Calculated properties

Formula  Space group  Method  Result
Cd3BeS4  I-42m  r²SCAN+rVV10  theoretical least direct gap 2.13 eV
Rh5InGa4  P4/mmm  r2SCAN meta-GGA  shear modulus 81 GPa; Young's modulus 214 GPa